LuSc3O6 (R-3)
functional: DFT-r2SCAN
volume per atom: 13 Å³/atom

intermetallic PtPd3Ni4 (#139)
functional: DFT-r2SCAN
remark: without LO-TO splitting
ω_max(Γ): 245 cm-1

LaSF (P4/nmm), +1% biaxial strain in the (001) plane
functional: DFT-PBEsol
conduction-band effective mass: 0.45 m_e

In3B2AsSb4 (#44)
functional: DFT-r2SCAN
density of states N(E) averaged over approximately E_F ± 0.2 eV: 0.121 states/eV per atom